1. monoclinic Ru6Al4SiGe (C2/m): r²SCAN average distance between Si and its 8 nearest neighbours 2.540 Å, average distance between Ge and its 8 nearest neighbours 2.548 Å
2. monoclinic Ti4Si5Ge3 (Cm): r²SCAN average distance between Si and its 8 nearest neighbours 2.628 Å, average distance between Ge and its 8 nearest neighbours 2.637 Å
3. orthorhombic Zr2Ti2SiGe3Te4 (Fmm2): PBEsol average distance between Si and its 8 nearest neighbours 2.706 Å
4. monoclinic Co6SiGe3 (Cm): r²SCAN average distance between Si and its 8 nearest neighbours 2.329 Å, average distance between Ge and its 8 nearest neighbours 2.373 Å